## ordered Ca<sub>3</sub>Mg<sub>0.5</sub>Cd<sub>1.5</sub>Al (space group I4mm, No. 107)
DFT-HSE06 results
calculated bandgap: 0.00 eV